Calculated properties

With r²SCAN+rVV10, we obtain for Cs₃LaU₂Se₉ (P-3m1) a mean Cs Bader volume of 38.0 Å^3, a mean La Bader volume of 21.8 Å^3, a mean U Bader volume of 18.8 Å^3 and a mean Se Bader volume of 36.9 Å^3. Calculations on CaZr₂Ni₉ (R-3m) with r2SCAN meta-GGA yield a mean Ca Bader volume of 11.9 Å^3, a mean Zr Bader volume of 13.8 Å^3 and a mean Ni Bader volume of 13.5 Å^3. Calculations on Rb₂CaBe₂S₄ (C2/m) with r2SCAN meta-GGA yield a mean Rb Bader volume of 27.3 Å^3, a mean Ca Bader volume of 12.9 Å^3, a mean Be Bader volume of 2.2 Å^3 and a mean S Bader volume of 33.3 Å^3. Calculations on Mg3In (P63/mmc) with r2SCAN meta-GGA yield a mean Mg Bader volume of 10.7 Å^3 and a mean In Bader volume of 56.8 Å^3. With r2SCAN meta-GGA, we obtain for La₆Ru₃Te (P2₁/m) a mean La Bader volume of 26.4 Å^3, a mean Ru Bader volume of 32.4 Å^3 and a mean Te Bader volume of 44.4 Å^3. Calculations on C₇H₈Cu₂N₁₆ (P-1) with r²SCAN+rVV10 yield a mean Cu Bader volume of 10.6 Å^3, a mean C Bader volume of 10.4 Å^3, a mean N Bader volume of 12.9 Å^3 and a mean H Bader volume of 5.5 Å^3. With r2SCAN meta-GGA, we obtain for Sr₂AmNbO₆ (P2₁/c) a mean Sr Bader volume of 16.7 Å^3, a mean Am Bader volume of 17.3 Å^3, a mean Nb Bader volume of 9.0 Å^3 and a mean O Bader volume of 14.4 Å^3. With r2SCAN meta-GGA, we obtain for NdGa2 (P6/mmm) a mean Nd Bader volume of 21.8 Å^3 and a mean Ga Bader volume of 22.8 Å^3. Calculations on Ce2Pt7Si4 (Pnma) with r2SCAN meta-GGA yield a mean Ce Bader volume of 18.9 Å^3, a mean Pt Bader volume of 20.7 Å^3 and a mean Si Bader volume of 10.4 Å^3. Calculations on RaSn₅Br₁₂ (C2/m) with r²SCAN+rVV10 yield a mean Ra Bader volume of 32.4 Å^3, a mean Sn Bader volume of 24.1 Å^3 and a mean Br Bader volume of 39.5 Å^3. With r2SCAN meta-GGA, we obtain for Sc2Mg (Cmcm) a mean Sc Bader volume of 22.4 Å^3 and a mean Mg Bader volume of 27.0 Å^3. Calculations on MnAu₅Al₂ (Pbam) with r2SCAN meta-GGA yield a mean Mn Bader volume of 10.5 Å^3, a mean Au Bader volume of 21.4 Å^3 and a mean Al Bader volume of 7.5 Å^3. Calculations on TiMoNi6 (Pmm2) with r2SCAN meta-GGA yield a mean Ti Bader volume of 8.9 Å^3, a mean Mo Bader volume of 12.9 Å^3 and a mean Ni Bader volume of 11.7 Å^3. Calculations on SeOF₂ (Pca2₁) with r²SCAN+rVV10 yield a mean Se Bader volume of 13.2 Å^3, a mean O Bader volume of 15.6 Å^3 and a mean F Bader volume of 15.9 Å^3. With r2SCAN meta-GGA, we obtain for Zr2TaRu3 (Cmmm) a mean Zr Bader volume of 12.8 Å^3, a mean Ta Bader volume of 14.2 Å^3 and a mean Ru Bader volume of 20.1 Å^3. Calculations on Zr₄AgAu₃ (P4mm) with r2SCAN meta-GGA yield a mean Zr Bader volume of 17.5 Å^3, a mean Ag Bader volume of 20.0 Å^3 and a mean Au Bader volume of 23.1 Å^3. Calculations on Rb₂PdRh₂S₄ (Fmmm) with r2SCAN meta-GGA yield a mean Rb Bader volume of 27.5 Å^3, a mean Pd Bader volume of 18.7 Å^3, a mean Rh Bader volume of 19.1 Å^3 and a mean S Bader volume of 26.7 Å^3. Calculations on LaMg₂Sn (P4/mmm) with r2SCAN meta-GGA yield a mean La Bader volume of 26.6 Å^3, a mean Mg Bader volume of 17.3 Å^3 and a mean Sn Bader volume of 46.3 Å^3. With r2SCAN meta-GGA, we obtain for Y₂MgCu₃ (P-3m1) a mean Y Bader volume of 16.1 Å^3, a mean Mg Bader volume of 6.9 Å^3 and a mean Cu Bader volume of 25.1 Å^3. With r2SCAN meta-GGA, we obtain for K3ErSc2S6 (C2/m) a mean K Bader volume of 20.5 Å^3, a mean Er Bader volume of 14.8 Å^3, a mean Sc Bader volume of 10.4 Å^3 and a mean S Bader volume of 31.4 Å^3. With r²SCAN+rVV10, we obtain for BiCmI₆ (C2) a mean Bi Bader volume of 24.2 Å^3, an average Bader volume of Cm of 21.4 Å^3 and a mean I Bader volume of 50.0 Å^3. With r²SCAN+rVV10, we obtain for C₆H₈N₂O₂S₂ (P2₁/c) a mean C Bader volume of 8.8 Å^3, a mean H Bader volume of 6.1 Å^3, a mean O Bader volume of 18.6 Å^3, a mean N Bader volume of 13.5 Å^3 and a mean S Bader volume of 15.4 Å^3. With r2SCAN meta-GGA, we obtain for Y₂Ni₂Rh₅Zn (P4/mbm) a mean Y Bader volume of 13.5 Å^3, a mean Ni Bader volume of 11.8 Å^3, a mean Rh Bader volume of 18.3 Å^3 and a mean Zn Bader volume of 13.6 Å^3. Calculations on Pd₇In₃ (C2/m) with r2SCAN meta-GGA yield a mean Pd Bader volume of 16.8 Å^3 and a mean In Bader volume of 15.0 Å^3.